amorphous InGaZnO4 of low density (5.24 g/cm³), O atom (neighbours Ga at 1.84 Å (which has 4 O), Zn at 1.94 Å (4 O), In at 2.08 Å (5 O); 3.29 Å from the defect) at an O vacancy (charge 0; the missing O was bonded to 1 In, 1 Ga and 1 Zn; nearest metals Zn at 1.6 Å, Ga at 1.8 Å, In at 2.5 Å, Zn at 2.6 Å and In at 3.1 Å) by r²SCAN with half a core hole (remark: such values missed their lab check; a learned potential made the glass) -> defect-induced shift of the same atom's O K-edge onset -0.39 eV, shift in the center of gravity of the O K-edge absorption relative to the same atom without the defect 0.18 eV